Calculated properties

compound & space group & case & theory & remark & result \\
\hline
BaNi2Al9 & P6/mmm & r2SCAN structure & DFT-HSE06 & - & product ρλ of resistivity and mean free path (constant mean free path, along a) 21.4 ×10⁻¹⁶ Ω m²; product ρλ of resistivity and mean free path (constant mean free path, along c) 16.8 ×10⁻¹⁶ Ω m²; product ρλ of resistivity and mean free path (constant mean free path, from the conductivity's mean over directions) 19.6 ×10⁻¹⁶ Ω m² \\
reaction Rh(C2H4)2(Cp)* → Rh(C2H4)(Cp)* + C2H4* on Rh(111) & - & - & RPBE//rev-vdW-DF2 & this method puts whole depositions too far uphill & reaction energy (each species adsorbed separately) -0.77 eV \\
monoclinic ZrO2 & P21/c & interstitial Ru & DFT-HSE06 & a lower state may be missing; this method missed its lab check & lowest stable charge -2 e \\
wurtzite GaN & - & arsenic substituting for gallium, charge-state-specific ground-state geometry & DFT-r2SCAN & not checked against measurements & relaxation volume (charge 0) 6.1 Å³; slope of the formation energy with tensile biaxial strain in the (001) plane (charge 0) -1 meV/%; slope of the formation energy with tensile strain under uniaxial stress along [100] (charge 0) 0 meV/% \\
amorphous indium gallium zinc oxide (In:Ga:Zn = 4:2:3 in atomic ratio) with interstitial hydrogen & - & charge: -1, H–In bonds: 1.86 Å and 2.12 Å, nearest O to H: 2.44 Å & DFT-r2SCAN & a learned potential made the glass; this method's wavenumbers just missed their lab check & highest harmonic wavenumber of H 1414 cm-1; Bader charge of H -0.46 e \\
solid ZnCl2 & Pna21 & etch reaction ZnCl2(s) + CH4(g) → ZnCl(CH3)(g) + HCl(g) & RPBE//r2SCAN+rVV10 & only r2SCAN+rVV10 has a lab check's verdict & overall reaction energy per atom removed 1.71 eV \\
clean (001) surface of monoclinic HfO2 & - & ordered monolayer of the phosphonic acid C11H25O4P (R-PO(OH)2 → RPO3H* + H*, R = 11-hydroxyundecyl, H* on a surface anion), coverage 3.79 molecules nm⁻², 1 per surface cell & rev-vdW-DF2 & not checked against measurements; includes a rearrangement of the surface & reaction energy per molecule (from the uncoated surface and the gas, negative if favourable) -4.36 eV; reaction energy per area (from the uncoated surface and the gas, negative if favourable) -16.5 eV/nm² \\
surface-bound SiH3 on the (111) facet of molybdenum & - & periodic surface cell of 1.2 square nanometres & RPBE//rev-vdW-DF2 & a forced packing, past saturation & mean formation energy per adsorbate (6.7 per nm², against SiH4(g) and H2(g)) -1.88 eV \\
ZrSi2 & Cmcm, No. 63 & randomly distributed substitutional Si on Zr sites, 2.9 defects per 100 lattice sites, i.e. 9% of the Zr sublattice & LDA on PBEsol geometries & many defects may have changed form on relaxing & density of states at the Fermi level 0.19 states/(eV atom) \\
isolated Mo adatom on a pseudomorphic Al monolayer on Ru(0001) & - & - & DFT-PBEsol & the same calculation in r2SCAN+rVV10 missed its lab check on metal adatoms; functionals disagree on its spin; the added element's arrangement is assumed & adsorption energy from the free atom (negative if bound) -3.625 eV \\
perovskite (SrHfO3)_8 containing 1 Sr-site La and 1 O-site N & - & cell relaxed to zero stress, most favorable configuration found, in space group Pm, pseudocubic coordinate system with a ≤ b ≤ c & r2SCAN+rVV10 & not checked against measurements; includes local shifts around the defects & mean polar displacement of Hf along a 0.001 Å; mean polar displacement of Hf along b 0.002 Å; mean polar displacement of Hf along c 0.000 Å; ionic polarization from formal charges 1.5 μC/cm² \\
a-InGaZnO4 (low density, 5.24 g/cc) & - & O atom (bonded to 3 In and 1 Ga; 2.50 Å from the defect) at interstitial H (charge -1; as H on metal; nearest metals Ga at 1.6 Å, Zn at 2.4 Å, Zn at 2.4 Å, Zn at 2.8 Å and In at 3.0 Å) & DFT-r2SCAN & not checked against measurements; a learned potential made the glass; usually not the lowest form at this charge; without the cell's charged background, about 0.2 eV higher per unit of positive charge; with the core hole its sign may differ & initial-state O 1s binding-energy shift (relative to its element's mean in the defect-free film) -0.39 eV; initial-state O 1s binding-energy shift (relative to the same atom without the defect) -0.39 eV \\
bare W(110) surface & - & ordered monolayer of the amine C8H19N (R-NH2 → RNH2*, R = octyl), coverage 4.72 molecules nm⁻², 1 per surface cell & rev-vdW-DF2 & this kind of calculation missed its lab check; such tilts were far too large & tilt of the tails from the surface normal 33 degrees \\
Ti + Ru system (two neutral atoms in free space) & - & lowest-energy electronic solution found, classical scattering integral over the repulsive part of the pair potential, energy as ECM & scalar-relativistic LDA & not checked against measurements & momentum-transfer cross section (at 100 eV) 3.48 Å²; momentum-transfer cross section (at 300 eV) 2.32 Å²; momentum-transfer cross section (at 1000 eV) 1.33 Å²; momentum-transfer cross section (at 3000 eV) 0.681 Å² \\
elementary reaction HN(CH3)2* → N(CH3)2* + H* on Si-terminated MoSi2(112) (tetragonal phase) at a preadsorbed Si coverage of 14.5 nm⁻² & - & periodic surface cell of 1.24 square nanometres & RPBE//rev-vdW-DF2 & the surface itself rearranges; the layer rearranges into a higher form than its reference, and a lower one may exist; the layer is metastable & activation barrier from the adsorbed reactant 0.72 eV \\
acetic acid adsorbed on bare hexagonal La2O3(0001) & - & coverage 0.83 per nm², reacted: split into C2H3O2 (on La) and H (on O), 1 O-H bond opened & RPBE-D3//r2SCAN+rVV10 & other products may be lower & reactive adsorption energy from the gas (negative if exothermic) -1.43 eV \\
reaction Ni(dmap)2* + O* → Ni(CH3N(CH3)CH2C(CH3)O)(dmap)* + OH* on Ni(111) & - & dmap: 1-dimethylamino-2-propoxide & r2SCAN+rVV10//rev-vdW-DF2 & the same calculation in rev-vdW-DF2 missed its lab check & activation barrier from the separately adsorbed reactants 1.32 eV \\
a-SiO2 (4.1 OH/nm²) & - & reaction O-H* + Hf(NO3)4 → O-Hf(NO3)3* + HNO3 at a full inhibitor layer of acetic acid (bound by AcOH + OH* → C2H3O2* + H2O; 3.4 per nm²), less one molecule per cell,, surface cell area 1.45 nm², p = 10 Pa & transition-state theory on rev-vdW-DF2//r2SCAN+rVV10 & not checked against measurements; one patch of a glass that a learned potential made; the slab has a lower form; with estimated vibrations & log10 of the net rate per site in s⁻¹, ignoring competing reactions (150 °C) 1.9; log10 of the net rate per site in s⁻¹, ignoring competing reactions (250 °C) 1.0; log10 of the net rate per site in s⁻¹, ignoring competing reactions (350 °C) 0.4 \\
wurtzite AlN co-doped with Mg (12.5% of cation sites) and Ti (12.5% of cation sites) & - & zero stress, one Al36Mg6Ti6N48 special quasirandom structure (SQS), single-domain & r2SCAN+rVV10 & not checked against measurements & piezoelectric constant e33 1.96 C/m²; piezoelectric constant e31 -0.62 C/m²; piezoelectric constant e15 -0.24 C/m²; piezoelectric constant e31,f of a clamped film -1.47 C/m² \\
gas-phase dissociation RuMe → Ru + CH3 & - & - & ωB97M-V//ωB97X-D3(BJ) & not checked against measurements; an atom's spin-orbit lowering may be too small & bond dissociation energy at 0 K 2.35 eV \\
electron-induced dipolar dissociation of gaseous SnBr2I into Br⁻ and SnBrI⁺ & - & - & PBE0-D3(BJ)//ωB97X-D3(BJ) & not checked against measurements & thermochemical threshold energy at 0 K 7.30 eV \\
diamond cubic Si & Fd-3m & interstitial Ge, charge +1, spin 1/2, about C3v symmetry, nucleus: Si with 4 Si at 2.35 to 2.36 Å, 4.51 Å from the atom with the most spin, mean of 3 alike & r2SCAN on HSE06 geometries & this charge is never the stable one; probably depends on the cell's size & net spin on the atom (in its Voronoi cell) 0.019 electrons \\
thermal ALD of CoSi2 on Si-terminated CoSi2(111) from Co(EtCp)2, then SiH2I2 & - & doses: 10 Pa for 2 s then 100 Pa for 10 s, with 5 s purges & a mean-field microkinetic model on rev-vdW-DF2 (worse than guessing on published processes) & this model missed its lab check; growth from the precursor alone may be false; the model has no sink for the precursor's carbon, so any that stays limits growth; no growth of CoSi2, with solid SiC favoured; that may be false, as this functional puts deposition too far uphill & net Co growth per cycle (100 °C) 0.00 atoms/nm²; net Si growth per cycle (100 °C) 0.00 atoms/nm² \\
gaseous VCl3(NMe2) & - & name: trichloro(dimethylamido)vanadium & ωB97M-V without VV10//ωB97X-D3(BJ) & not checked against measurements & mean static electronic polarizability 17.8 Å³ \\